Simulation summary

Ta2Si3C5 (P3m1), -2.25% uniaxial strain along [0001] by MS-B86bl → cell volume per atom 11.8 Å³ per atom
NbZr3C2N2 (Cmmm, no. 65) by BEEF-vdW → N(E) within ~0.2 eV of EF 0.332 states/eV per atom